Calculated properties

| compound | space group | system | functional | anharmonic fundamental frequency in the independent-mode approximation [cm-1] | first-overtone band position including anharmonicity [cm-1] | ν_anh(0→1) with D replacing H [cm-1] | ν(H)/ν(D) (anharmonic) | relative anharmonic correction to the harmonic frequency [%] |
|---|---|---|---|---|---|---|---|---|
| zinc blende ZnS | F-43m, #216 | nearest-neighbor Ag(Zn)–H(i) pair, charge 0, C3v symmetry, local vibrational mode: the highest of 4, mainly a stretch of S-H | r²SCAN | 2189 | 4268 | 1597 | 1.370 | -6.3 |
| zinc blende aluminum arsenide | F-43m, #216 | nearest-neighbor C(As)–H(i) pair, charge 0, C3v symmetry, local vibrational mode: the highest of 9, mainly a stretch of C-H | r²SCAN | 2545 | 4953 | 1892 | 1.346 | -5.4 |
| zinc blende gallium antimonide | F-43m, #216 | nearest-neighbor V(Sb)–H(i) pair, charge 0, Cs symmetry, local vibrational mode: the highest of 3, mainly a stretch of Ga-H | r²SCAN | 1733 | 3374 | 1253 | 1.384 | -4.9 |